Calculated properties

## quadruple perovskite LaCu₃Fe₄O₁₂, at 300 K
r²SCAN+U results
frequency below which heat is carried (50%): 66 cm-1
frequency below which heat is carried (90%): 183 cm-1